Within r2SCAN+rVV10, AlBiFe2O6 [R3, no. 146] (remark: doubtful: it includes the strain energy of another functional's geometry) is found to have an E_f of -1.86 eV atom⁻¹.
Within PBE, HfVO4 [I-4m2] is found to have an E_f of -2.89 eV atom⁻¹.
Hf2TiTaO8 [P2] was studied in WC (remark: doubtful: it includes the strain energy of another functional's geometry), where its E_f equals -3.20 eV atom⁻¹.
Si5C4Ge [R3m, no. 160] was studied in r²SCAN (remark: doubtful: it includes the strain energy of another functional's geometry), where its E_f equals -0.03 eV atom⁻¹.
NbPt2Si3 [Pmc21, no. 26] was studied in PET-OMat-S (machine-learned potential), where its E_f equals -0.63 eV atom⁻¹.
TbMnIrAs2 [P4/nmm, no. 129] was studied in PBE, where its E_f equals -0.62 eV atom⁻¹.
Within r²SCAN, Pb3Ge5 [Pm, no. 6] is found to have an E_f of 0.20 eV atom⁻¹.
NaNi2O3 [C2/m, no. 12] was studied in PBE+U, where its E_f equals -1.28 eV atom⁻¹.
Within r2SCAN+rVV10, Ga3P2Sb [P3m1, no. 156] (remark: doubtful: it includes the strain energy of another functional's geometry) is found to have an E_f of -0.31 eV atom⁻¹.
AuAg3Sn4 [P2/m, no. 10] was studied in PET-OMAD-S (machine-learned potential), where its E_f equals -0.05 eV atom⁻¹.
Pb2SnTiO6 [P4mm, no. 99] (started as P4mm) was studied in r²SCAN (remark: doubtful: it includes the strain energy of another functional's geometry), where its E_f equals -2.05 eV atom⁻¹.
Al2B3N3P2 [Cm, no. 8] was studied in PBE, where its E_f equals -0.54 eV atom⁻¹.
Within PBEsol, TiPt2Se4Te2 [C2/m] is found to have an E_f of -0.49 eV atom⁻¹.
Within PBE, Tl2MgZnH6 [Fm-3m] (remark: doubtful: it includes the strain energy of another functional's geometry) is found to have an E_f of 0.20 eV atom⁻¹.
Cs2BaSnI6 [P4/m] was studied in PBEsol, where its E_f equals -1.48 eV atom⁻¹.
Within r2SCAN+D3(BJ), TaWMo2S8 [Imm2, no. 44] is found to have an E_f of -1.10 eV atom⁻¹.